DFT results

PBEsol ΔSCF on r²SCAN+rVV10 geometries predicts that a surface Ru atom (bonded to H and 9 Ru; level with the adsorbate-free surface's top heavy atom; one of 3 alike) beside the adsorbed product of the step Pt(MeCp)Me3 → C9H15Pt* + H* (Pt(MeCp)Me3 dissociates at a C-H bond of the ring's methyl) on bare Ru(0001) slab (adsorbed at a surface density of 0.99 × 10¹⁴ per cm²) (remark: its lab check passed, but had no case like this; the product may have lower forms) has a core-level Ru 3d5/2 binding energy (from the Fermi level, calibrated to one measured line) of 279.67 eV and a core-level Ru 3d5/2 binding-energy shift (relative to the substrate's own line) of -0.32 eV.